DFT results

Task: estimate the DFT-r2SCAN result for chlorine incorporated in place of oxygen in a low-density amorphous InGaZnO4 network (mass density 5.24 g/cm³) (remark: a learned potential made the glass; not checked against measurements; some of its traps are shallow in r2SCAN, and may ionise in a larger cell).
Answer: SD of the (+1/-1) CTL over sites 0.22 eV